We ran DFT-r2SCAN on Zr$_{Ta}$ in Al1 C1 Ta2 in P6$_{3}$/mmc, no. 194 and found that its magnetic moment on the Zr atom is 0 μ_B, its relaxation volume ΔV$_{rel}$ is 4.7 Å³, its d$_{min}$(Zr-C) is 2.25 Å and its d$_{min}$(Zr-Al) is 2.86 Å.